formula	space group	case	theory	result
Zr2Te	Cmcm	-	PBEsol	DOS within ~0.2 eV of EF 0.698 states/eV per atom
NiAs-type NbS	P63/mmc	at 2.5 GPa	LDA	DOS within ~0.2 eV of EF 0.631 states/eV per atom; ⟨vF⟩ 5.345 10⁵ m/s